Within LAK on r2SCAN geometries, a Zn atom (neighbours O at 1.94, 1.95, 2.02 and 2.06 Å; nearest metal Ga at 3.03 Å; 3.72 Å from the defect) at an O vacancy holding one H (charge 0; as H on metal; the missing O was bonded to 4 In; nearest metals In at 2.2 Å, In at 2.3 Å, In at 2.6 Å, In at 2.7 Å and Ga at 3.6 Å) in amorphous InGaZnO4 of low density (5.53 g/cm³) (remark: a learned potential made the glass; this form is never the stable one in HSE06) is found to have a s-like net spin within the atom's PAW radius of 0.003 electrons, a p contribution to the atom's net spin in its projector augmented-wave (PAW) sphere of 0.003 electrons and a d component of the site-projected spin magnetisation (PAW sphere) of 0.002 electrons.